Computed values

With rev-vdW-DF2, we obtain for Br adatom on clean Ru(0001) (surface coverage 0.99 /nm²) (remark: the same calculation in r2SCAN+rVV10 missed its lab check) an adsorption energy (negative if bound) of -3.79 eV and a ΔE_ads relative to ½ Br2(g) of -2.55 eV.
Calculations on F on O's site next to interstitial H in monoclinic ZrO2 in P21/c (charge 0, on the O site with 3 Zr at 2.05 to 2.16 Å, atom: O with 4 Zr at 2.08 to 2.30 Å, 4.0 Å from the defect) with r²SCAN yield a ground-state Bader charge of O of -1.34 e and a defect-induced change in the Bader charge on oxygen of 0.02 e.